Simulation summary

Compound	Case	Method	Remark	Result
substitutional V on the Ni site in amorphous Ni60Nb40	arithmetic mean over sites	RPBE on r2SCAN geometries	not checked against measurements; a learned potential made the glass; only 2 sites gave a value	E_f of the substitutional defect relative to bulk V and bulk Ni 0.75 eV
Al/Ru-terminated RuAl(110) slab with Zn substituted for one of its top-layer Ru atoms	-	BEEF-vdW on rescaled rev-vdW-DF2 geometries	the same calculation in rev-vdW-DF2 missed its lab check on pure metals	substitution energy of Zn for Ru relative to bulk Zn and bulk Ru -0.50 eV; E_seg (vs. equivalent site 4.2 Å deep, negative when this site is preferred) -1.11 eV
Ag_Ru in Ru(10-11) (site depth 4.4 Å)	-	BEEF-vdW on rescaled rev-vdW-DF2 geometries	the same calculation in rev-vdW-DF2 missed its lab check on pure metals	substitution energy of Ag for Ru relative to bulk Ag and bulk Ru 1.86 eV
Al-terminated NiAl(100) slab with one Ga atom substituted for Al in its uppermost atomic plane	-	RPBE on rescaled rev-vdW-DF2 geometries	the same calculation in rev-vdW-DF2 missed its lab check on pure metals; the clean slab may be magnetic	E_form(Ga_Al) with respect to GaH3(g) − 3/2 H2(g) and solid Al -1.06 eV
substitutional Be on the Ru site in amorphous Ru37Ta37N26	arithmetic mean over sites	r2SCAN meta-GGA	not checked against measurements; a learned potential made the glass; only 2 sites gave a value	E_f of the substitutional defect relative to bulk Be and bulk Ru 0.26 eV
Mo substituting for one Si atom at a depth of 3.3 Å in Ni/Si-terminated NiSi(010)	unit cell with b < a < c	RPBE on rescaled rev-vdW-DF2 geometries	the same calculation in rev-vdW-DF2 missed its lab check on pure metals	substitution energy of Mo for Si relative to bulk Mo and bulk Si 1.89 eV; E_seg (vs. equivalent site 5.0 Å deep, negative when this site is preferred) -0.92 eV
hydrogen replacing one silicon atom in the outermost layer of the (0001) surface of Ti5Si3 terminated by silicon and titanium	H sitting off-center within the vacancy, E_f of the vacancy included	rev-vdW-DF2	this method missed its lab check on pure metals; not fully relaxed; metastable, as the impurity lies lower away from the site	substitution energy of H for Si, H from gaseous ½ H2, Si returned to solid Si 1.36 eV; E_seg (vs. equivalent site 5.1 Å deep, negative when this site is preferred) -1.60 eV
substitutional P on the Ni site in amorphous Ni60Nb40	arithmetic mean over sites	PBEsol on r2SCAN geometries	not checked against measurements; a learned potential made the glass; only 2 sites gave a value	E_f of the substitutional defect relative to bulk P and bulk Ni -1.55 eV